First-principles data

Calculations on Co2Te3O8 [C2/c] with r2SCAN+U yield an O a-axis RMS displacement at 298 K of 0.106 Å, an rms vibrational amplitude of O in the b direction at 298 K of 0.107 Å and a r.m.s. amplitude of thermal vibration of O along the c-axis at T = 298 K of 0.097 Å.

Calculations on Sr2Ni(SeO3)3 [P-1] with r2SCAN+U yield a Sr a-axis RMS displacement at 298 K of 0.107 Å, an rms vibrational amplitude of Sr in the b direction at 298 K of 0.103 Å, a r.m.s. amplitude of thermal vibration of Sr along the c-axis at T = 298 K of 0.094 Å, a Ni a-axis RMS displacement at 298 K of 0.088 Å, an rms vibrational amplitude of Ni in the b direction at 298 K of 0.094 Å and a r.m.s. amplitude of thermal vibration of Ni along the c-axis at T = 298 K of 0.090 Å.

Calculations on TaW3 [Immm] with r2SCAN yield a Ta a-axis RMS displacement at 298 K of 0.047 Å, an rms vibrational amplitude of Ta in the b direction at 298 K of 0.047 Å, a r.m.s. amplitude of thermal vibration of Ta along the c-axis at T = 298 K of 0.048 Å, a W a-axis RMS displacement at 298 K of 0.047 Å, an rms vibrational amplitude of W in the b direction at 298 K of 0.047 Å and a r.m.s. amplitude of thermal vibration of W along the c-axis at T = 298 K of 0.047 Å.

Calculations on LiSrAlF6 [P-31c] with r2SCAN yield a r.m.s. amplitude of thermal vibration of Li along the c-axis at T = 298 K of 0.139 Å, a root-mean-square displacement of lithium perpendicular to the c axis at 298 K of 0.116 Å, a r.m.s. amplitude of thermal vibration of Sr along the c-axis at T = 298 K of 0.081 Å, a root-mean-square displacement of strontium perpendicular to the c axis at 298 K of 0.106 Å, a r.m.s. amplitude of thermal vibration of Al along the c-axis at T = 298 K of 0.096 Å and a root-mean-square displacement of aluminum perpendicular to the c axis at 298 K of 0.088 Å.

Calculations on tavorite LiFe(PO4)(OH) with r2SCAN+U yield a H a-axis RMS displacement at 298 K of 0.140 Å, an rms vibrational amplitude of H in the b direction at 298 K of 0.160 Å, a r.m.s. amplitude of thermal vibration of H along the c-axis at T = 298 K of 0.145 Å, a P a-axis RMS displacement at 298 K of 0.059 Å, an rms vibrational amplitude of P in the b direction at 298 K of 0.061 Å and a r.m.s. amplitude of thermal vibration of P along the c-axis at T = 298 K of 0.070 Å.

Calculations on MgGa2I8 [C2/m] with r2SCAN+rVV10 yield a Mg a-axis RMS displacement at 298 K of 0.168 Å, an rms vibrational amplitude of Mg in the b direction at 298 K of 0.179 Å, a r.m.s. amplitude of thermal vibration of Mg along the c-axis at T = 298 K of 0.153 Å, a Ga a-axis RMS displacement at 298 K of 0.153 Å, an rms vibrational amplitude of Ga in the b direction at 298 K of 0.179 Å and a r.m.s. amplitude of thermal vibration of Ga along the c-axis at T = 298 K of 0.137 Å.

With r2SCAN, we obtain for YScS3 [Pnma] a S a-axis RMS displacement at 298 K of 0.098 Å, an rms vibrational amplitude of S in the b direction at 298 K of 0.082 Å and a r.m.s. amplitude of thermal vibration of S along the c-axis at T = 298 K of 0.086 Å.

Calculations on Ba2MgC6O6N6 [R-3] with r2SCAN yield a r.m.s. amplitude of thermal vibration of Ba along the c-axis at T = 298 K of 0.107 Å, a root-mean-square displacement of barium perpendicular to the c axis at 298 K of 0.085 Å, a r.m.s. amplitude of thermal vibration of Mg along the c-axis at T = 298 K of 0.095 Å, a root-mean-square displacement of magnesium perpendicular to the c axis at 298 K of 0.084 Å, a r.m.s. amplitude of thermal vibration of C along the c-axis at T = 298 K of 0.098 Å and a root-mean-square displacement of carbon perpendicular to the c axis at 298 K of 0.077 Å.

Calculations on calcite-type NiCO3 with r2SCAN+U yield a r.m.s. amplitude of thermal vibration of Ni along the c-axis at T = 298 K of 0.071 Å, a root-mean-square displacement of nickel perpendicular to the c axis at 298 K of 0.062 Å, a r.m.s. amplitude of thermal vibration of C along the c-axis at T = 298 K of 0.070 Å, a root-mean-square displacement of carbon perpendicular to the c axis at 298 K of 0.062 Å, a r.m.s. amplitude of thermal vibration of O along the c-axis at T = 298 K of 0.087 Å and a root-mean-square displacement of oxygen perpendicular to the c axis at 298 K of 0.068 Å.

Calculations on reedmergnerite (NaSi3BO8) with r2SCAN yield a Na a-axis RMS displacement at 298 K of 0.155 Å, an rms vibrational amplitude of Na in the b direction at 298 K of 0.170 Å, a r.m.s. amplitude of thermal vibration of Na along the c-axis at T = 298 K of 0.127 Å, a Si a-axis RMS displacement at 298 K of 0.068 Å, an rms vibrational amplitude of Si in the b direction at 298 K of 0.068 Å and a r.m.s. amplitude of thermal vibration of Si along the c-axis at T = 298 K of 0.065 Å.

Calculations on GaSiAsSe [P3m1] with r2SCAN+rVV10 yield a r.m.s. amplitude of thermal vibration of Se along the c-axis at T = 298 K of 0.125 Å and a root-mean-square displacement of selenium perpendicular to the c axis at 298 K of 0.094 Å.

With r2SCAN+rVV10, we obtain for C8H16Ba2O14 [P-1] a C a-axis RMS displacement at 298 K of 0.131 Å, an rms vibrational amplitude of C in the b direction at 298 K of 0.126 Å, a r.m.s. amplitude of thermal vibration of C along the c-axis at T = 298 K of 0.099 Å, an O a-axis RMS displacement at 298 K of 0.187 Å, an rms vibrational amplitude of O in the b direction at 298 K of 0.146 Å and a r.m.s. amplitude of thermal vibration of O along the c-axis at T = 298 K of 0.136 Å.